First-principles data

N on O's site near the interface of amorphous SiO2 on amorphous InGaZnO4, 0.3 Å into the amorphous SiO2 from interface 1, at a site bonded to 1 In + 1 Si + 1 Zn by HSE06 (remark: one site in one model; a metastable level; a nearby site is lower; a lower state of another sort isn't counted; includes a wider rearrangement of the stack; not converged with the cell's size; an unsure charge correction; its depth differs with its charge; this method missed its lab check) -> Et − Ev (+5/+4), a-InGaZnO4 2.29 eV, conduction band minimum of amorphous InGaZnO4 minus the (+5/+4) charge transition level 0.33 eV, Et − Ev (+5/+4), a-SiO2 2.69 eV, conduction band minimum of amorphous SiO2 minus the (+5/+4) charge transition level 4.78 eV, Et − Ev (+4/+3), a-InGaZnO4 1.60 eV, conduction band minimum of amorphous InGaZnO4 minus the (+4/+3) charge transition level 1.03 eV
SiH2Cl2* → SiHCl2* + H* on the Si-terminated NiSi2(111) surface with 1.7 PF3/nm² preadsorbed, lateral cell area: 1.15 nm² by r²SCAN+rVV10//rev-vdW-DF2 (remark: not checked against measurements; an adsorbed state may be short-lived) -> reaction energy with each species adsorbed separately -1.10 eV
zinc-doped TiO2 anatase with interstitial hydrogen (1 Zn in place of Ti and 2 H_int in 16 formula units), lowest-energy configuration found, relaxed to zero stress, space group P1, parent anatase axes with a ≤ b, single domain at 0 K and constant strain by LDA (remark: the same calculation in r2SCAN+rVV10 missed its lab check) -> ⟨εs⟩ 40.5, static relative permittivity along the a axis 47.2, static dielectric tensor component εbb 49.7, c-axis static dielectric constant 24.7
aqueous reaction Ti(OH)3-OSi(OH)3 + HCl (Ti–O cleavage, Ti silicate cluster model), 3 additional explicit water molecules, 1 M preassociated etchant, incoming ligand binds to the metal first by r²SCAN-D4/SMD//B3LYP-D4 (remark: this method missed its lab check; the metal has fewer neighbors than in many solids, so may react far more easily than its film; the metal may hold too few waters; ωB97M-V's barriers on metals are below measured ones; forms with a further bridge, which can be much lower, were left out) -> Gibbs free energy barrier at 25 °C (largest rise from the reactants or any preceding minimum) 40.2 kJ mol⁻¹, per-bond log10 TST rate (rate in s⁻¹) for 1 M preassociated etchant at T = 25 °C 5.7
Si at the Σ19 (116)[1-10] symmetric tilt grain boundary in bcc W, replacing W at the most open boundary site, coverage of one solute atom per 0.62 nm² by r²SCAN (remark: this method missed its lab check) -> solute segregation energy, referenced to a substitutional site in bulk W (negative values favour segregation) -0.30 eV
gas-phase dissociative ionization e⁻ + Ga(SiMe3)Cl2 → Ga(SiMe3)Cl + Cl⁺ + 2 e⁻ by CCSD(T)//ωB97X-D3(BJ) (remark: not checked against measurements) -> 0 K thermochemical threshold energy 17.25 eV
Ta2N (ditantalum nitride) (P-31m, no. 162), C at a vacancy trap on the N sublattice, the lowest of the inequivalent N sites, C coordinated by 6 Ta, vacancy formation included, C referenced to diamond, removed N to the pure element by PBEsol on rescaled r²SCAN geometries (remark: not checked against measurements) -> solution energy without ZPE correction 1.01 eV
single NbOI2-type layer of TaOClBr placed with Cl at the top and Br at the bottom, paraelectric reference structure, own optimized lattice constants by r²SCAN (remark: not checked against measurements; it has no polar well) -> total energy with respect to the polar structure 0.02 meV per 8-atom cell
P63mc phase of AlN incorporating 1.3×10²¹ As atoms per cm³ in place of 2.78% of its N atoms, periodic dopants in the neutral charge state, lattice vectors of the r2SCAN-relaxed undoped host, spin-orbit effects omitted by r²SCAN (remark: not checked against measurements) -> number of free carriers per dopant atom in the host bands 0.00
rhombohedral bismuth telluride, point defect Li(Bi) by DD-RSH-CAM + a hydrogenic model with r²SCAN's band mass (remark: spin-orbit coupling matters here, and is left out; this method missed its lab check) -> trap level Et − Ev (0/−) 0.00 eV, trap depth Ec − Et (0/−) 0.70 eV, trap level Et − Ev (−/2−) 0.00 eV, trap depth Ec − Et (−/2−) 0.70 eV
adsorbate-free Pt(111) surface, ordered monolayer of the alkyne C12H5F17 (R-C≡CH → RCC* + ½ H2, R = 1H,1H,2H,2H-perfluorodecyl), areal density 3 nm⁻², 1-molecule supercell by r²SCAN+rVV10 on rev-vdW-DF2 geometries (remark: not checked against measurements) -> average reaction energy per adsorbate (uncoated surface and gas as reference, negative = favourable) -2.65 eV, substrate workfunction (WF) before SAM deposition 5.84 eV
monoclinic HfO2 (P21/c), Ca on Hf's site next to Ti on Hf's site, charge -2, atom: O with 1 Ti at 1.78 Å, 1 Hf at 2.13 Å and 1 Ca at 2.28 Å, 1.8 Å from the defect by r²SCAN ΔSCF (remark: such values missed their lab check) -> ΔEB(O 1s) relative to the same site in the perfect lattice -0.52 eV, O 1s XPS chemical shift vs. the mean of all oxygen sites in the defect-free crystal -0.76 eV, initial-state O 1s binding-energy shift with respect to the corresponding site in the pristine crystal -0.19 eV, final-state relaxation contribution to the O 1s BE shift from the perfect-lattice value at the same site -0.33 eV